Simulation summary

| Formula | Space group | System | experiment | Theory | Result |
|---|---|---|---|---|---|
| Si5C3 | I-42m | - | - | r²SCAN | a-axis lattice constant 4.646 Å; lattice constant c 9.208 Å; density ρ 2.948 g/cm^3; average nearest-neighbor distance 1.964 Å; shortest C–neighbor distance in the first coordination shell 1.914 Å; longest center-to-vertex distance in the C coordination polyhedron 1.962 Å |
| wurtzite ZnO | P63mc | biaxially strained by +1.6% in the (11-20) plane | unstrained ZnO (P63mc): a = 3.25, c = 5.206 Å, density 5.61 g/cm³ (bulk) | r²SCAN | a-axis lattice constant 3.264 Å; lattice constant c 5.314 Å; density ρ 5.607 g/cm^3; average nearest-neighbor distance 1.985 Å; shortest O–neighbor distance in the first coordination shell 1.985 Å; longest center-to-vertex distance in the O coordination polyhedron 1.990 Å |